## CaMnGeO4 (Pnma)
r²SCAN+U results
total magnetic moment per atom: 0.00 Bohr magnetons per atom

## Ba2Sb2O5 (P21/m)
HSE results
total magnetic moment per atom: 0.00 Bohr magnetons per atom

## La3YTi4O14 (R-3m)
r²SCAN results
total magnetic moment per atom: 0.00 Bohr magnetons per atom

## LiScBr4 (P2/c)
r²SCAN+rVV10 results
total magnetic moment per atom: 0.00 Bohr magnetons per atom